* KLuO2 [No. 166]: r²SCANh clamped-ion dielectric permittivity ε(∞) 3.29, lowest zone-centre optical mode frequency 105 cm-1, highest phonon frequency at Γ with the non-analytical term correction 532 cm-1
* ScHf2N3 [No. 164]: r²SCAN+rVV10 formation energy from the elements -2.12 eV/atom
* MgRuSn2 [No. 63]: r2SCAN formation energy from the elements -0.19 eV/atom
* Ti2NbC(001) [No. 12]: r2SCAN specific surface energy 2.22 J/m²